orthorhombic ordered Ta₀.₅Nb₀.₅WS₄ [#35]
functional: PBE
calculated band gap: 0.00 eV

InGa2Al3P6 [Cm]
functional: PBEsol
remark: doubtful
me*: 0.35 m0